SevenNet-l3i5+D3(BJ) (machine-learned potential) run on Hf2O8SiSn (space group I-4m2) finished: single-crystal elastic constant C44 = 47.26 GPa, Poisson's ratio (Hill) = 0.347, aggregate compressional wave velocity V_P = 6.357 km s⁻¹, shear sound speed (polycrystalline) = 3.076 km s⁻¹, θ_D from the mean sound velocity = 449.2 K
PBEsol run on CuLi2P (space group Fm-3m) finished: computed E_gap = 0.0 eV
r2SCAN run on O3S3Y4 (space group P2/m) finished: electron effective mass = 0.48 m_e
PBEsol run on GeNi8Si7 (space group Cm), biaxially strained by -1.6% in the (001) plane (remark: doubtful) finished: total energy per atom referenced to zero strain = 5.511 meV per atom
PBEsol run on NiPdSn2 (space group P21/m) finished: density of electronic states g(E) within roughly 0.2 eV on either side of the Fermi level = 0.312 states/eV per atom
PBEsol run on GeMgN4Pb2 (space group Aem2) finished: density of electronic states g(E) within roughly 0.4 eV on either side of the Fermi level = 0.274 states/eV per atom, ΔE vs. I-4 order = 12.48 meV per atom
revTPSS run on Ti2Fe4SnC (space group P4/mmm), at 8 GPa (remark: doubtful) finished: density of electronic states g(E) within roughly 0.2 eV on either side of the Fermi level = 0.143 states/eV per atom
r2SCAN run on GeS2Sn4Te3 (space group I4mm) finished: volume = 29 Å^3/atom
WC run on C2SiZr (space group R3m), uniaxial [0001] strain of +2.25%, laterally clamped finished: total energy per atom referenced to zero strain = 6.830 meV per atom, uniaxial tensile stress (negative in compression) = 7.648 GPa
PBE run on KCu4As2 (space group R-3m), +3% biaxial strain in the (0001) plane finished: density of electronic states g(E) within roughly 0.2 eV on either side of the Fermi level = 0.330 states/eV per atom, total energy per atom referenced to zero strain = 16.65 meV per atom, avg. in-plane stress (+ = tension) = 4.632 GPa
rSCAN run on Pb3HgMgTe5 (space group R3m), at 4 GPa finished: volume = 30 Å^3/atom
rigid-ion Morse (force field) run on GeO8Si3 (space group C2), biaxially strained by +2% in the (001) plane finished: volume = 15 Å^3/atom
PET-OMAD-S+D3(BJ) (machine-learned potential) run on Cd4SeTe3 (space group Pmm2) finished: enthalpy of formation = -0.3 eV/atom
LDA run on AgPb3 (space group Pm-3m) finished: computed E_gap = 0.0 eV
MACE-MPA-0 (machine-learned potential) run on AlGaO3 (space group Cm), biaxially strained by -2% in the (001) plane finished: total energy per atom referenced to zero strain = 9.066 meV per atom, avg. in-plane stress (+ = tension) = -7.015 GPa
PBEsol run on rock-salt zirconium mononitride, biaxially strained by -3% in the (001) plane finished: density of electronic states g(E) within roughly 0.2 eV on either side of the Fermi level = 0.320 states/eV per atom, average Fermi velocity = 10.26 10⁵ m/s
optB88-vdW run on Sc2TeSe (space group P3m1) finished: density of electronic states g(E) within roughly 0.4 eV on either side of the Fermi level = 0.601 states/eV per atom
optB88-vdW run on BeAu2 (space group I4/mmm) (remark: doubtful) finished: lowest optical phonon frequency at Γ (imaginary shown as negative) = 86.57 cm⁻¹
PBE run on Se5V2 (space group I4/mmm), under 6 GPa (remark: doubtful: the average over energy may be far from the value at the Fermi level itself, and can even change the other way) finished: density of electronic states g(E) within roughly 0.2 eV on either side of the Fermi level = 0.703 states/eV per atom
PBEsol run on ZnGeAs2 (space group R3m) finished: density of electronic states g(E) within roughly 0.2 eV on either side of the Fermi level = 0.160 states/eV per atom, average Fermi velocity = 4.880 10⁵ m/s
PBE run on Y2GeSiO7 (space group Cm), +1.5% biaxial strain in the (010) plane, other dimensions held finished: mean distance to the closest neighbouring atom = 1.808 Å, shortest Ge nearest-neighbour distance = 1.767 Å, longest center-to-vertex distance in the Ge coordination polyhedron = 1.778 Å
PBEsol run on NiAgAl2 (space group R3m), +1.5% biaxial strain in the (0001) plane (remark: doubtful) finished: total energy per atom referenced to zero strain = 4.122 meV per atom
PBE run on FeNi3 (space group I4/mmm) finished: net magnetization = 1.1 μB/atom; vs experiment: Fe0.25Ni0.75 (Pm-3m): saturation moment per atom 1.22 μB (single crystal, 300 K, atomically ordered, volume magnetization)
revTPSS run on PtCu2Al (space group P2/m) finished: enthalpy of formation = -0.4 eV/atom
PBE0@PBE run on Si3Ge5 (space group P-43m), +1% biaxial strain in the (001) plane finished: computed E_gap = 1.3 eV
MACE-MPA-0 (machine-learned potential) run on HfO6Zr2 (space group P-3m1), under 10 GPa finished: volume = 11 Å^3/atom
PBEsol run on As5Ga4In (space group R3m), under 2 GPa finished: relative volume variation = -2.853 %
vdW-DF run on bismuth orthovanadate (space group P4/nbm), +2.4% uniaxial deformation along [100] finished: computed smallest valence-to-conduction band gap at the same k-point = 1.492 eV
MACE-MPA-0 (machine-learned potential) run on Cu2LiNaO4 (space group P-1) finished: enthalpy of formation = -1.2 eV/atom
LDA run on Co3Pd2 (space group R-3m), +1.6% (001) biaxial strain, out-of-plane dimension fixed finished: density of electronic states g(E) within roughly 0.2 eV on either side of the Fermi level = 1.066 states/eV per atom, spin polarisation near the Fermi level = -70.63 %, max. atomic spin moment m_s = 1.849 Bohr magnetons
PBE run on MnFeCoNi (space group Pmmm), on the lattice of MnFePtNi finished: net magnetization = 2.1 μB/atom; vs experiment: unstrained MnFeCoNi (fcc, Fm-3m): saturation moment per atom 0.19 μB (as-cast, not at 0 K)
PBEsol run on delta′-niobium mononitride (space group P63/mmc) finished: enthalpy of formation = -1.6 eV/atom; vs experiment: NbN (phase not stated): formation enthalpy -236.4 kJ/mol (298.15 K)